Relaxed structures from a DFT study of N on O's site near the interface of amorphous Al2O3 on amorphous InGaZnO4

They can include metastable forms and reference structures, such as a clean host or a free molecule. Learned potentials proposed many of the starting structures, and made any amorphous part.

A periodic cell (Al104Ga40In40NO315Zn40, charge +1), relaxed in HSE06:
540
Lattice="11 11 0 -11 11 0 0 0 25.6374" pbc="T T T"
Ga -2.618 3.731 0.158
O -3.423 9.422 0.201
O 7.524 9.458 0.233
O 0.342 9.976 0.245
Ga -2.612 14.874 0.2
O -0.192 20.193 0.346
In 2.556 4.003 0.46
O -5.259 7.053 0.533
In 2.591 14.903 0.477
O 5.739 7.184 0.632
Zn -4.135 11.153 0.715
Zn 6.798 11.225 0.658
Zn 3.607 11.533 0.709
Zn -7.616 11.551 0.655
O -1.972 5.319 0.992
In -7.344 7.405 1.028
O -1.875 16.418 1.024
In 3.629 7.546 1.096
O 1.445 7.738 1.145
In -1.564 9.12 1.062
O -5.263 14.195 1.134
Ga 5.726 16.185 1.069
Ga -5.31 16.295 1.086
In -0.009 6.166 1.219
O 5.865 14.164 1.155
O 3.843 5.418 1.289
O 3.886 16.283 1.297
In 0.081 17.287 1.258
O 0.166 0.777 1.402
O -1.974 2.679 1.543
O -7.743 9.797 1.477
In -1.952 20.037 1.475
Zn -0.067 2.89 1.563
O 3.361 9.772 1.581
O -8.112 13.217 1.597
O 3.053 13.196 1.637
O -2.004 13.803 1.577
Zn -0.094 14 1.627
Zn 1.374 20.369 1.58
O 0.293 12.074 1.696
Zn 1.491 9.644 1.853
O 1.736 18.463 1.87
O 0.962 15.524 2.144
O 0.871 4.443 2.222
O 5.58 11.338 2.18
O -5.236 11.28 2.322
O -2.224 10.601 2.443
O -1.333 7.543 2.516
Ga -5.19 13.11 2.542
Ga 5.783 13.095 2.595
O 8.682 10.624 2.728
O -1.475 18.509 2.74
O -4.613 5.519 2.837
Zn -2.578 5.761 2.838
O -4.585 16.558 2.852
Zn -2.548 16.703 2.857
O -6.633 7.681 3.018
Ga 10.377 11.314 2.993
O 4.387 7.734 3.123
Ga -0.649 11.318 3.066
In -6.792 9.845 3.376
Ga -8.139 13.05 3.417
Ga 2.846 13.011 3.431
O 0.338 20.709 3.417
Zn -2.201 2.841 3.459
O 0.394 9.757 3.478
In 4.352 9.924 3.451
Zn -2.179 13.857 3.524
O 1.08 6.727 3.699
O -3.853 13.033 3.786
O -6.397 13.696 3.837
O 7.108 13 3.88
O 4.581 13.681 3.9
Zn 2.65 18.172 3.867
Ga 1.315 4.868 4
Ga -0.249 7.982 3.95
Zn -6.005 15.729 3.99
Zn 4.926 15.714 3.966
Ga 1.312 15.801 4.002
In -3.662 10.898 4.128
O 2.917 11.33 4.107
O -8.106 11.357 4.06
O 0.778 17.581 4.101
Ga -0.328 19.03 4.106
O -1.771 4.55 4.197
O -0.835 1.577 4.266
Zn 2.917 7.131 4.277
In -4.994 7.343 4.279
O 1.564 13.942 4.297
O -1.759 15.556 4.26
O 1.704 3.011 4.419
In 6.072 7.418 4.39
O -5.044 9.413 4.404
O 6.135 9.499 4.404
In 7.56 10.993 4.533
O -0.936 12.457 4.474
O 3.139 16.206 4.539
O 3.198 5.201 4.566
Zn -9.424 10.199 4.924
O -3.108 6.94 4.967
O -8.109 8.779 4.982
Zn 1.629 10.172 5.033
O 3.002 8.838 5.155
O -3.104 18.012 5.204
O -2.264 10.052 5.448
Ga -5.308 13.413 5.48
Ga 5.706 13.436 5.531
O -4.844 15.215 5.526
O 6.127 15.244 5.512
Zn 0.092 2.727 5.625
O -0.358 8.12 5.742
Zn 0.161 13.849 5.708
O 0.796 4.872 5.887
In -2.795 5.038 5.887
O 8.851 10.197 5.939
O -4.391 11.914 5.939
O -0.31 19.237 5.912
O 0.838 15.752 5.969
In -2.774 16.052 5.967
O -5.89 6.817 6.114
O 5.046 6.863 6.162
O 6.623 11.99 6.169
In 2.74 3.98 6.329
In 2.79 15.06 6.403
In -2.351 8.226 6.53
In -1.264 11.505 6.469
O -6.879 13.272 6.54
O 4.128 13.35 6.596
Zn 0.295 17.461 6.599
Zn 0.275 6.528 6.703
O -10.03 10.683 6.732
O 0.793 10.718 6.713
In -7.176 8.236 6.789
In -2.294 19.249 6.814
In 3.862 8.315 6.985
Zn -8.257 11.864 7.043
O -1.266 2.448 7.127
Zn 2.764 11.921 7.146
O -1.253 13.546 7.064
O 1.462 2.477 7.164
O -6.826 10.321 7.215
O 1.524 13.478 7.21
O -1.634 6.319 7.327
In 9.948 11.349 7.253
Zn -5.367 5.377 7.367
O 4.159 10.407 7.382
Zn -5.4 16.378 7.39
O -1.558 17.256 7.383
O 1.823 18.526 7.535
O 1.721 7.696 7.634
In -4.659 10.797 7.623
O -3.554 4.416 7.732
Ga 0.853 20.096 7.726
O -3.924 8.817 7.768
O -3.579 15.434 7.792
O 6.998 8.834 7.92
Ga 0.81 9.309 7.923
In 6.376 10.855 7.875
O 3.952 4.446 7.955
O 3.981 15.516 8.047
O -2.591 11.398 8.129
In -2.937 13.538 8.478
In 8.042 13.569 8.534
Ga -6.615 13.677 8.508
O -0.829 19.954 8.514
O 8.352 11.388 8.623
O -4.941 12.861 8.637
Ga 4.355 13.725 8.57
O -0.873 9.066 8.665
O 6.031 12.937 8.714
In 0.23 3.034 8.764
In 0.238 14.002 8.803
O -6.79 8.257 8.929
Zn -2.496 5.565 8.953
O -7.679 12.101 9.043
Zn -2.408 16.486 9.021
O 4.173 8.33 9.093
Ga -7.131 10.137 9.101
O -9.032 9.669 9.237
O 3.292 12.196 9.163
O -5.039 6.063 9.283
O 5.869 6.084 9.293
Ga 3.844 10.227 9.274
O -0.122 0.991 9.357
O 1.941 9.785 9.377
Zn 2.268 18.562 9.53
O -1.551 3.866 9.602
Zn 2.234 7.591 9.601
In -4.727 8.119 9.556
O -0.074 12.12 9.631
O -1.588 14.752 9.629
In 6.265 8.098 9.708
O -5.334 10.331 9.755
In -1.658 10.893 9.944
O 1.617 3.89 10.009
O 5.595 10.451 9.97
Zn -9.378 11.435 9.964
O 1.653 14.911 10.007
Ga -1.018 18.971 10.112
O -2.69 7.084 10.21
Ga -1.018 7.909 10.159
Zn 1.627 11.524 10.188
O -2.66 18.05 10.224
O -6.531 14.399 10.336
Ga 4.685 16.282 10.341
Ga 4.673 5.255 10.386
O 0.472 6.92 10.418
O 4.499 14.421 10.409
O 0.479 17.974 10.411
Zn -4.892 12.193 10.52
In 9.331 11.257 10.595
O -2.941 12.451 10.592
Zn 5.991 12.459 10.627
O 3.18 6.391 10.797
O 7.936 12.819 10.754
O 3.213 17.418 10.752
Ga 2.827 2.979 11.141
Ga 2.825 14.038 11.2
O -1.256 9.382 11.316
O -1.274 20.37 11.35
In 1.224 5.326 11.612
O -8.934 12.374 11.566
In 1.195 16.37 11.592
In -1.846 3.177 11.665
In -1.828 13.814 11.69
O -7.614 9.316 11.83
O 2.157 12.437 11.764
O 3.384 9.35 11.87
O -5.584 5.913 12.018
O 5.412 5.899 12.042
Zn -3.534 6.385 11.955
Ga -6.772 7.493 11.983
Ga 4.199 7.493 12.008
O 5.894 8.435 11.974
O -5.1 8.456 11.991
Zn -3.435 17.25 11.97
O -5.753 12.185 12.225
O -0.088 14.728 12.177
O -0.035 3.68 12.299
Zn 5.055 10.324 12.284
O 5.204 12.234 12.333
Zn -6.001 10.296 12.377
O -2.883 15.493 12.418
O 2.828 4.17 12.517
O -2.904 4.686 12.501
O 2.81 15.283 12.524
O -0.924 1.012 12.553
O -0.848 12.166 12.87
Ga 0.894 1.238 12.951
Ga -1.205 8.947 13.105
Ga 0.973 12.313 13.148
O -2.7 7.778 13.246
Ga -1.201 19.885 13.151
Ga -8.715 9.069 13.303
O -2.703 18.726 13.252
Zn 4.34 4.84 13.434
O 0.556 8.306 13.437
Ga 2.301 9.153 13.366
Zn 4.343 15.89 13.442
O 3.245 7.363 13.544
O 3.274 18.329 13.528
O 0.549 19.239 13.451
O 0.636 5.603 13.646
Ga -5.055 13 13.678
O 0.583 16.587 13.698
Ga -4.315 8.449 13.792
Ga 6.681 8.42 13.786
O -9.473 10.737 13.825
Ga 5.944 13.039 13.754
O -3.212 13.179 13.824
O 7.802 13.211 13.847
Al -0.031 14.986 13.917
O 1.538 10.782 13.986
O -5.14 14.801 14.034
Al 0.072 3.998 14.098
Al -3.258 4.085 14.117
O -4.747 10.196 14.087
O 6.277 10.176 14.077
O 5.869 14.846 14.057
Al -3.258 15.04 14.081
O 0.863 2.407 14.329
O 0.997 13.647 14.398
Al 0.684 6.988 14.632
O -1.502 9.949 14.597
O 9.52 9.946 14.624
Al 0.658 17.961 14.697
In -1.692 12.075 14.83
In 9.297 12.061 14.782
O -1.559 3.852 14.872
O -1.535 14.859 14.879
O -3.535 5.576 15.114
O -7.896 9.23 15.093
O -3.548 16.567 15.05
O 5.731 7.594 15.242
O 3.094 9.23 15.154
Al -7.346 7.51 15.338
Al 3.639 7.502 15.345
O -5.245 7.612 15.258
O 4.122 5.683 15.351
O -5.678 12.436 15.37
O 5.329 12.445 15.43
O 4.141 16.7 15.386
O -0.773 7.227 15.581
Al -9.069 10.454 15.555
Al 1.935 10.435 15.725
Al -4.798 10.933 15.683
Al 6.191 10.912 15.678
O -0.784 18.246 15.651
O 3.067 3.381 15.798
O 1.975 6.767 15.768
Al -5.18 16.689 15.841
O 1.994 17.759 15.781
Al -5.17 5.694 15.875
O 3.069 14.406 15.906
O 0.684 4.24 16.032
Al -1.151 8.959 16.018
Al -2.351 17.48 16.037
Al 1.401 2.497 16.061
Al 2.454 5.036 16.076
Al -2.316 6.479 16.06
Al -1.161 19.981 16.135
O 7.828 11.31 16.235
Al 1.381 13.55 16.159
Al 2.509 16.063 16.17
O -3.163 11.31 16.252
O -8.755 11.976 16.285
O 0.508 20.678 16.332
O -2.769 8.227 16.392
O 8.177 8.228 16.356
O 0.443 9.66 16.44
O 2.195 12.01 16.373
Al -6.39 13.765 16.376
O -0.484 1.872 16.49
O -0.479 12.901 16.49
Al 4.599 13.755 16.458
O 0.704 15.276 16.474
Al -1.184 3.579 16.681
Al -1.18 14.591 16.726
O 5.532 9.743 16.81
O -5.427 9.752 16.819
O -5.257 15.102 16.788
O 5.748 15.098 16.826
Al -4.45 8.218 16.949
Al 6.506 8.203 16.939
O -2.037 5.158 17.233
O -2.096 16.153 17.211
O -7.014 7.68 17.331
O 3.963 7.663 17.301
O -2.936 13.81 17.263
O 8.087 13.82 17.262
O -4.342 6.39 17.409
O -4.366 17.38 17.397
Al -3.698 4.342 17.636
Al -3.719 15.333 17.633
O -8.218 10.184 17.74
O 2.709 10.151 17.728
O 2.496 5.202 17.848
Al -3.077 12.155 17.797
Al 7.899 12.157 17.779
Al -6.766 9.325 17.866
Al 4.185 9.31 17.853
O -6.686 12.931 17.892
O 2.605 16.238 17.945
O 1.549 2.567 18.036
O 4.27 12.905 17.953
Al 1.043 20.594 18.024
Al -8.335 12.051 18.112
Al 0.966 9.566 18.154
Al 2.608 12.04 18.196
O 1.53 13.563 18.183
Al 2.74 6.863 18.329
Al 2.762 17.908 18.374
O -0.83 20.076 18.425
O -0.659 3.518 18.519
Al 1.091 15.349 18.477
O 1.373 18.95 18.492
Al -0.107 1.782 18.604
O 1.372 7.914 18.595
O -0.756 14.492 18.609
Al 1.18 4.278 18.675
O -4.197 8.508 18.73
O 6.747 8.493 18.72
O -0.781 9.083 18.687
O -4.492 11.537 18.681
O 6.494 11.526 18.664
Al -0.112 12.807 18.744
O -10.136 11.2 18.789
O -1.669 11.815 18.801
O 9.328 11.811 18.752
O 0.037 16.739 18.808
O 0.865 11.203 18.906
O 0.152 5.706 19.071
Al -3.772 6.789 19.155
Al -3.78 17.794 19.156
Al -0.289 18.421 19.193
Al -1.533 5.028 19.296
Al -1.572 16.049 19.299
O -3.517 4.731 19.354
O -2.04 6.808 19.383
Al -0.294 7.425 19.352
Al -5.875 12.513 19.434
O -3.518 15.735 19.36
O -2.053 17.854 19.408
Al 5.099 12.467 19.464
O 4.571 9.347 19.641
Al 9.516 10.273 19.591
O -6.377 9.355 19.651
Al -1.491 10.317 19.715
Al -4.571 9.966 19.803
Al 6.412 9.961 19.8
O 3.531 6.718 19.914
O 3.368 11.829 19.922
O -7.603 11.901 19.868
O 3.381 17.842 20.049
O 1.991 4.179 20.317
O -5.078 6.385 20.307
O 0.478 1.906 20.434
O 5.995 6.394 20.386
O -5.025 13.818 20.429
O 5.955 13.811 20.387
O 1.728 15.426 20.406
O 8.049 10.144 20.487
O 0.449 12.923 20.538
O -2.985 10.186 20.558
Al 4.882 7.765 20.729
O -8.857 9.778 20.729
Al -10 11.185 20.652
Al 6.128 15.629 20.743
Al -6.11 7.779 20.779
Al 0.973 11.202 20.788
Al -4.848 15.64 20.801
O 2.031 9.726 20.863
Al -7.194 10.485 20.935
O 5.633 11.345 20.918
O -5.395 11.353 20.92
O 0.333 18.342 20.856
Al 3.002 5.458 21.02
Al 3.722 10.387 20.976
O -0.478 21.254 20.997
O -1.283 4.695 21.062
O 0.082 7.479 21.076
O -1.312 15.787 21.119
Al 2.944 16.512 21.116
O -0.566 10.408 21.164
O 6.249 8.787 21.446
Al 1.36 2.98 21.464
O -4.743 8.755 21.481
Al 1.324 14.056 21.476
O 4.354 15.543 21.581
Al 1.796 19.206 21.593
O 4.411 4.573 21.666
Al 6.553 12.705 21.704
Al 0.119 5.759 21.826
Al 1.657 8.155 21.797
Al -4.48 12.693 21.758
Al 0.155 16.747 21.777
O -7.325 8.315 22.021
O 3.665 8.292 21.985
O 1.905 6.308 22.085
Al -3.34 9.532 22.148
Al 7.676 9.557 22.101
O -3.822 4.753 22.249
O 8.241 13.173 22.181
Al -2.231 3.919 22.332
O -2.784 13.177 22.286
O -3.81 15.768 22.323
Al -2.23 14.913 22.376
O 1.943 17.339 22.378
O -9.963 11.393 22.462
O -8.267 13.389 22.472
O 2.711 13.454 22.456
O 0.595 4.036 22.599
O 1.037 11.43 22.599
O 0.517 15.048 22.647
O -7.113 10.9 22.763
O 3.871 10.928 22.751
Al -0.249 21.104 22.798
Al -0.342 10.214 22.929
Al -6.856 14.342 22.917
Al 4.162 14.351 22.883
O -1.886 9.032 23.017
O -1.848 20.083 22.974
O -3.935 10.993 23.141
O 7.128 11.033 23.079
O -5.399 13.346 23.124
O 5.621 13.354 23.068
O 0.915 19.729 23.096
O -0.812 5.995 23.319
O 0.805 8.834 23.316
Al -8.528 11.805 23.276
Al 2.502 11.885 23.331
O -0.511 17.367 23.329
O -5.858 6.413 23.402
O 5.183 6.534 23.59
Al -6.828 7.799 23.619
Al 4.188 7.933 23.618
Al -4.348 5.691 23.671
Al 5.38 10.836 23.68
Al 8.449 12.25 23.733
Al -4.318 16.747 23.727
Al -1.596 7.447 23.826
Al -5.67 10.744 23.777
Al -2.625 12.195 23.813
Al -1.555 18.622 23.945
O -1.733 3.695 24.07
O -3.327 7.092 24.144
O 10.012 11.448 24.096
O -1.698 14.909 24.123
Al 1.156 18.131 24.116
Al 0.002 4.294 24.222
O 5.418 9.142 24.198
O -1.047 11.477 24.192
O -3.261 18.146 24.197
O -5.665 9.04 24.281
Al 0.082 15.149 24.311
O 4.082 14.468 24.638
O -6.94 14.47 24.668
O 2.828 18.602 24.721
O 2.891 8.055 24.766
O -9.022 11.55 24.909
O -4.303 4.517 25.039
O 2.159 11.694 25.001
Al -5.324 13.567 25.039
Al 5.746 13.642 24.993
Al 6.573 8.173 25.13
Al 1.1 8.408 25.056
O 5.182 11.818 25.137
O 7.515 12.876 25.101
O -4.26 15.648 25.148
O 1.125 16.381 25.1
O 0.457 2.795 25.238
Al -4.387 8.136 25.154
O -5.886 11.758 25.219
O -3.538 12.884 25.151
Al 0.312 1.027 25.272
O 1.07 5.265 25.254
O -0.703 7.742 25.317
O 0.557 13.767 25.33
N -0.332 18.839 25.381
Al 0.441 11.837 25.508
